Formula	Space group	System	Theory	Remark	Relative energy vs. the R-3 polymorph [meV per atom]
ferroelectric LiNbO3	R3c	started as R3c	PBEsol	-	-25.74
lithium niobate-type FeTiO3	-	-	MACE-MPA-0 (machine-learned potential)	-	41.26
CdTiO3	Pnma	-	LDA	doubtful: it includes the strain energy of another functional's geometry	23.16
cubic diamond (C)	-	-	PBE+D3	-	-820.3